| Formula | Space group | Case | Functional | Remark | Result |
|---|---|---|---|---|---|
| TlCuSe | P4/nmm | sheet, 1 layer | DFT (LDA) | - | calculated smallest direct gap 0.843 eV |
| CoSeBr | Pmmn | sheet, 2 layers | TASK | doubtful | spin polarization near the Fermi level 29.95 % |
| MgCdSSe | Cm | neutral O in an interstitial position (O_i), 36-atom cell, from the pure elements | DFT-PBEsol | - | formation enthalpy -0.86 eV |
| K3OBr | P4/mbm | (100) surface, 7.3 Å film | mBEEF | - | VBM depth below vacuum 2.38 eV |
| ordered Zr0.25Ti0.75Se2 | - | neutral Se vacancy (V_Se) (next to 2 Ti and 1 Zr) in a sheet, 36-atom cell | SCAN+rVV10 | doubtful: the moment doesn't fit the electron count, so bands are partly filled on this k-mesh | calculated max. energy gap near E_F 0.411 eV; calculated gap between the highest occupied and lowest unoccupied levels 0.000 eV |
| BeZn4Te5 | R3m | - | PBEsol+D3 | - | calculated max. energy gap near E_F 1.450 eV; calculated gap between the highest occupied and lowest unoccupied levels 1.450 eV |
| ordered Sn0.4Ge0.2Si0.4 | P1 | substitutional Ga impurity at the Sn site (Ga_Sn) (site 2 of 4), 1 in 12 | MS1 | doubtful: it includes the strain energy of another functional's geometry | substitutional energy 0.12 eV |
| Ac3La | Pm-3m | - | DFT-r2SCAN | - | DOS within ~0.4 eV of E_F 1.572 states/eV per atom; modulus of rigidity (Hill average) 9.61 GPa; modulus of elasticity (Hill average) 25.18 GPa; mixing energy relative to Ac and La in the Fm-3m structure 7.499 meV/atom; isotropic Poisson ratio (VRH) 0.311; longitudinal sound speed in the polycrystalline material 2.119 km s⁻¹ |
| Cu2ZnI4 | P-42m | substitutional Ga impurity at the Zn site (Ga_Zn), 1 in 4 | DFT-r2SCAN | - | cell spin magnetic moment 1 Bohr magnetons; largest single-site spin moment (m_max) 0.246 Bohr magnetons |
| Ta3Cu2Al3 | P3m1 | (11-20) surface plane, 10.9 Å film | DFT-HSE06 | - | DOS within ~0.2 eV of E_F 0.358 states/eV per atom |
| ZrTa4Nb3N8 | P3m1 | substitutional C impurity at the N site (C_N) (site 7 of 8), 4.17% C | WC | - | DOS within ~0.4 eV of E_F 0.279 states/eV per atom |
| Sc3Ru2Al | P4/mmm | - | rev-vdW-DF2 | - | DOS within ~0.2 eV of E_F 0.515 states/eV per atom |
| Y3Pt2Ni | - | (110) film, about 12 Å thick ({110} on the underlying cubic axes), with Ir for the outermost Pt | DFT-HSE06 | - | calculated band gap E_g 0.00 eV |
| Mg4Pd2Ag3 | P-3m1 | (10-10) surface plane, 15.6 Å film | DFT-HSE06 | doubtful: it includes the strain energy of another functional's geometry | surface energy σ 1.13 J/m^2 |
| Y2GaSi2 | P4/mbm | substitutional Sn impurity at the Ga site (Sn_Ga), 1 in 6 | r2SCAN+rVV10 | - | substitutional energy 0.15 eV |
| TiNbZn4 | F-43m | neutral Zn vacancy (V_Zn), 24-atom cell, from the pure elements | PET-MAD-S 1.6 (machine-learned potential) | - | formation enthalpy 1.77 eV |
| Ag2Cd3HgAl2S8 | Pm | - | DFT-HSE06 | - | hole effective mass (harmonic mean over directions) 0.487 m_e; energy relative to the composition-weighted average of AgCd2AlS4 and AgHg2AlS4 in their Ama2 forms -1.905 meV/atom |
| VRh | P4/mmm | - | BEEF-vdW | doubtful: it includes the strain energy of another functional's geometry | ΔH_f -0.34 eV/atom |
| ordered NiTe0.5Se1.5 | R-3m | sheet, 1 layer | HSE06+D3(BJ) | doubtful: it includes the strain energy of another functional's geometry | ΔH_f -0.12 eV/atom |
| K2Se5 | C2/m | neutral K vacancy (V_K), 28-atom cell | DFT-r2SCAN | - | calculated max. energy gap near E_F 1.056 eV; calculated gap between the highest occupied and lowest unoccupied levels 0.000 eV |
| Fe2Te3Se | Pm | Ru substituting for Fe (next to 2 Se and 4 Te), 1 in 8 | PBE0 | - | calculated max. energy gap near E_F 1.884 eV; calculated gap between the highest occupied and lowest unoccupied levels 1.884 eV |
| Sn11Si | C2 | - | DFT-HSE06 | doubtful: two programs disagree under PBEsol | mixing energy relative to Si and Sn in the P43212 structure 35.41 meV/atom |
| AgCu4Al2 | I4/mmm | - | DFT-r2SCAN | - | cell volume per atom 13.0 Å^3/atom |
| V8Co | I4/mmm | - | MACE-MPA-0 (machine-learned potential) | - | bulk modulus K 198 GPa |